First-principles data

| crystal | space group | theory | remark | result |
|---|---|---|---|---|
| Ni2Pd13 | P-1 | MACE-MPA-0 (machine-learned potential) | - | lowest optical phonon at the zone centre (negative if imaginary) 68.31 cm⁻¹ |
| Sr2Pt4Si3 | I-4m2 | PET-OMAD-S (machine-learned potential) | - | lowest optical phonon at the zone centre (negative if imaginary) 58.16 cm⁻¹ |
| FeIr2Ti3 | P4/mmm | PBEsol | - | lowest optical phonon at the zone centre (negative if imaginary) 60.39 cm⁻¹ |
| AgCaF4 | I41/a | PBEsol | - | lowest optical phonon at the zone centre (negative if imaginary) 34.58 cm⁻¹ |
| MoNbSi | Pnma | PET-MAD-S 1.6 (machine-learned potential) | - | lowest optical phonon at the zone centre (negative if imaginary) 124.4 cm⁻¹ |
| Au3Mg2Ti | P4/mmm | PBEsol | - | lowest optical phonon at the zone centre (negative if imaginary) 56.63 cm⁻¹ |
| BaCl4Sr | R-3m | MACE-MPA-0 (machine-learned potential) | - | lowest optical phonon at the zone centre (negative if imaginary) 54.83 cm⁻¹ |
| Co8Rh | I4/mmm | r2SCAN | - | lowest optical phonon at the zone centre (negative if imaginary) 159.5 cm⁻¹ |
| AlPo2Tl | I4/mcm | PBEsol | - | lowest optical phonon at the zone centre (negative if imaginary) 20.15 cm⁻¹ |
| AlIn2Ir2NiTi3 | Amm2 | PET-OMat-S (machine-learned potential) | - | lowest optical phonon at the zone centre (negative if imaginary) 86.40 cm⁻¹ |
| Ge2MoTi2 | P4/mbm | SevenNet-0 (machine-learned potential) | - | lowest optical phonon at the zone centre (negative if imaginary) 65.56 cm⁻¹ |
| B2Hf2In | Cmmm | PET-MAD-S 1.6 (machine-learned potential) | doubtful: it relaxed to a cell whose proportions differ from the given one's by over 8% | lowest optical phonon at the zone centre (negative if imaginary) 64.95 cm⁻¹ |
| NbRu5Ti4 | P4/mmm | PBEsol | - | lowest optical phonon at the zone centre (negative if imaginary) 66.87 cm⁻¹ |
| IrNi2Sb6 | P-31m | PBEsol | - | lowest optical phonon at the zone centre (negative if imaginary) 78.95 cm⁻¹ |
| Al3Ca3Sn2Zn | P-62m | PBEsol | - | lowest optical phonon at the zone centre (negative if imaginary) 88.53 cm⁻¹ |
| N2YZr | R-3m | PET-OMAD-S (machine-learned potential) | - | lowest optical phonon at the zone centre (negative if imaginary) 161.5 cm⁻¹ |
| NPdTi2 | P63/mmc | PET-MAD-S 1.6 (machine-learned potential) | - | lowest optical phonon at the zone centre (negative if imaginary) 59.68 cm⁻¹ |
| Ir3Ti4 | P63/m | PBEsol | - | lowest optical phonon at the zone centre (negative if imaginary) 100.5 cm⁻¹ |
| Mn4RhTa5 | P4/mmm | MACE-MPA-0 (machine-learned potential) | - | lowest optical phonon at the zone centre (negative if imaginary) 49.95 cm⁻¹ |
| HgMg2Te5Zn2 | Imm2 | PET-MAD-S 1.6 (machine-learned potential) | - | lowest optical phonon at the zone centre (negative if imaginary) 27.81 cm⁻¹ |
| In2Al3PAs4 | Cm | MACE-MPA-0 (machine-learned potential) | - | lowest optical phonon at the zone centre (negative if imaginary) 51.14 cm⁻¹ |
| ZnHfN2 | R-3m | PBEsol | - | lowest optical phonon at the zone centre (negative if imaginary) 89.15 cm⁻¹; mean electronic relative permittivity 8.145; long-wavelength refractive index (mean over directions) 2.854; birefringence (extraordinary less ordinary index) 0.062 |
| CaSeTeY | R3m | PET-OMAD-S (machine-learned potential) | - | lowest optical phonon at the zone centre (negative if imaginary) 122.8 cm⁻¹ |
| SrCaPtAu | F-43m | LDA | - | lowest optical phonon at the zone centre (negative if imaginary) 68.95 cm⁻¹ |